Calculated properties

pyridine adsorbed on bare θ-TaN(0001), ending in Ta, coverage 1.12 per nm², intact; vdW-DF2 (remark: the surface is metastable, as it has a lower form); shortest bond from adsorbate N to surface Ta: 2.20 Å